First-principles data

LDA run on wurtzite GaN with In on 50% of the cation sites, stress-free, one quasi-random Ga24In24N48 cell, lowest unconstrained path found for polarization reversal in 48 formula units (remark: not checked against measurements) finished: switching barrier = 102.8 meV per formula unit
optB88-vdW//r2SCAN+rVV10 run on clean (100)-oriented TiN surface, reaction [C2H2N3]* + MoO2Cl2 → Cl* + [C2H2N3]MoO2Cl* at a full inhibitor layer of 1,2,4-triazole (bound by triazole → C2H2N3* + ½ H2; 5.6 per nm²), less one molecule per cell,, 1.78 nm² surface unit cell (remark: not checked against measurements) finished: transition-state energy (relative to the separated reactants) = -0.52 eV, activation barrier (from the adsorbed state) = 1.11 eV
CCSD(T)//ωB97X-D3(BJ) run on protonolysis reaction NiCl₂(g) + CH₃OH(g) → Ni(CH₃O)Cl(g) + HCl(g) (remark: the same calculation in ωB97M-V missed its lab check on transition metals' reaction enthalpies; a large T1 diagnostic) finished: reaction enthalpy at 298 K = 51.9 kJ/mol
r2SCAN+rVV10 run on Si(100)-p(2×2) (clean, buckled dimers), N atom (bonded to 2 C and Zr, and to Si of the surface; one of 2 alike) of intact adsorbed ZrCp(NMe2)3, adsorbed at a surface density of 0.85 × 10¹⁴ per cm² (remark: partly dissociated, with a bond stretched by over 18%) finished: bond length N-C = 1.48 Å, bond length N-Zr = 2.47 Å, bond length N-Si (to the surface) = 1.87 Å, height above the adsorbate-free surface's top heavy atom = 1.4 Å
optB88-vdW on rev-vdW-DF2 geometries run on bare α-Al2O3(0001), ordered monolayer of the carboxylic acid C12H24O3 (R-COOH → RCOO* + H*, R = 11-hydroxyundecyl, H* on a surface anion) (remark: not checked against measurements; a small difference, which magnifies errors) finished: reaction energy per added molecule (on going from 2.56 to 3.41 per nm², negative if favourable) = -4.2 eV, reaction energy per added molecule (on going from 3.41 to 5.11 per nm², negative if favourable) = -3.2 eV
PBE0-D3(BJ)/SMD//B3LYP-D4 run on aq. reaction producing NH₃ + InCl₃(H₂O) from HCl + InCl₂(NH₂)(H₂O), 1 M undissociated species in pure water, implicit solvent only (remark: checked against only a few measurements) finished: Gibbs energy of reaction at 25 °C = -38.2 kJ/mol
r2SCAN on r2SCAN+rVV10 geometries run on HfO₂(-111) (monoclinic, hydroxylated, 2.3 terminal OH nm⁻² + 2.3 bridging OH nm⁻²), surface O atom (bonded to 3 Hf, and to Hf of the adsorbate; 1.2 Å below the adsorbate-free surface's top heavy atom) beside the adsorbed product of the step O-Hf(NMe2)3* + O3 → O-Hf(NMe2)2(NMeCH2-OOOH)* (earlier: Hf(NMe2)4 binds at O-H and loses NMe2 as HNMe2), adsorbed at a surface density of 0.76 × 10¹⁴ per cm² (remark: the product may have lower forms) finished: Bader charge of O (ground state) = -1.37 e, Bader charge of O (with the core hole, counting its charge) = -0.84 e
r2SCAN+rVV10 run on amorphous-phase Al₂SiO₅, one H2O molecule, transition state at the bottleneck of one cell, in a ring of 4 Al, 2 Si and 6 O atoms, centered 1.54 Å from the nearest atom of the unperturbed glass, shortest contact H–O 1.48 Å (remark: a learned potential made the glass; bonds of the glass change; for the intact gas, which may also react with the glass; a lower path may be missing) finished: harmonic wavenumber of the guest with the glass held still (highest mode) = 3710 cm-1, harmonic wavenumber of the guest with the glass held still (2nd highest mode) = 2970 cm-1, harmonic wavenumber of the guest with the glass held still (3rd highest mode) = 1660 cm-1, harmonic wavenumber of the guest with the glass held still (4th highest mode) = 940 cm-1, harmonic wavenumber of the guest with the glass held still (5th highest mode) = 830 cm-1, harmonic wavenumber of the guest with the glass held still (6th highest mode) = 590 cm-1
PBE0-D3(BJ)//ωB97M-V run on the gas-phase reaction CoHI → Co + HI (remark: not checked against measurements; the saddle lies below the separated products; spin-orbit coupling is treated only roughly) finished: activation enthalpy at 298 K (one step) = 193.7 kJ/mol
ωB97M(2)//PBE0-D3(BJ) run on the gas-phase reaction Al(C2H5)3 → Al(C2H5)2 + C2H5 (remark: not checked against measurements) finished: reaction enthalpy at 298 K = 325.6 kJ/mol
HSE06-D3(BJ)//r2SCAN+rVV10 run on amorphous SiO2 with 1.4 free OH per nm², etch step (*O)3Si(OH) + HF(g) → (*O)3SiF + H2O(g) (HF replacing OH), at the Si that starts bonded to O at 1.62, O at 1.63, O at 1.65 and O at 1.66 Å, whose 1.62 Å bond breaks, 1.45 nm² cell (remark: one patch of a glass that a learned potential made; one site of one small amorphous model; the surface is metastable, as it has a lower form) finished: calculated gap of the thin slab with its surface states (before the step) = 6.90 eV, highest occupied level of the slab (before the step, relative to vacuum) = -8.95 eV, lowest unoccupied level of the slab (before the step, relative to vacuum) = -2.05 eV, calculated gap of the thin slab with its surface states (at the transition state) = 6.92 eV, calculated gap of the thin slab with its surface states (after the step, with any gaseous product gone) = 6.89 eV, highest occupied level of the slab (after the step, with any gaseous product gone, relative to vacuum) = -8.98 eV
r2SCAN run on InGaZnO₄ in a low-density amorphous state at 5.24 g/cm³, O atom (bonded to 2 Ga and 1 Zn; 3.00 Å from the defect) at an O vacancy holding two H (charge +2; as one H on metal and a hydroxyl; the missing O was bonded to 2 Ga and 1 Zn; nearest metals Ga at 1.7 Å, Ga at 1.9 Å, In at 4.0 Å, Ga at 4.0 Å and Zn at 4.2 Å) (remark: not checked against measurements; a learned potential made the glass; without the cell's charged background, about 0.2 eV higher per unit of positive charge; with the core hole its sign may differ) finished: initial-state O 1s binding-energy shift (relative to its element's mean in the defect-free film) = 0.15 eV, initial-state O 1s binding-energy shift (relative to the same atom without the defect) = 0.17 eV
optB88-vdW//rev-vdW-DF2 run on the reaction IrO(CH2CHCHCH2)* → Ir(CH2CHCHCH2)* + O* on Ir(211) (remark: this method puts whole depositions too far uphill) finished: reaction energy (each species adsorbed separately) = -0.63 eV
scalar-relativistic r2SCAN run on isolated Cu⁰–Os⁰ atom pair, most stable electronic state found within the spin-unrestricted approach finished: net number of unpaired spins (0.9 Å apart) = 3, net number of unpaired spins (1 Å apart) = 3, net number of unpaired spins (1.1 Å apart) = 3, net number of unpaired spins (1.2 Å apart) = 1, net number of unpaired spins (1.3 Å apart) = 1, net number of unpaired spins (1.5 Å apart) = 3
binary-encounter-Bethe (BEB) theory on Hartree-Fock orbitals with an ωB97M-V threshold run on gaseous Mo(tBu)F5, name: (tert-butyl)pentafluoromolybdenum (remark: not checked against measurements; Hartree-Fock's electronic state may differ from DFT's) finished: total electron-impact ionization cross section at 12 eV = 0.154 Å², total electron-impact ionization cross section at 15 eV = 0.497 Å², total electron-impact ionization cross section at 20 eV = 2.71 Å², total electron-impact ionization cross section at 30 eV = 8.31 Å², total electron-impact ionization cross section at 50 eV = 14.2 Å², total electron-impact ionization cross section at 70 eV = 16.4 Å²
ωB97M-V/C-PCM//B3LYP-D4 run on aq. reaction producing SiF₃(OSiH₃) + SiH₃(OH) from HF + SiF₂(OSiH₃)₂, 1 M undissociated species in pure water, implicit solvent only (remark: checked against only a few measurements) finished: Gibbs energy of reaction at 25 °C = -10.6 kJ/mol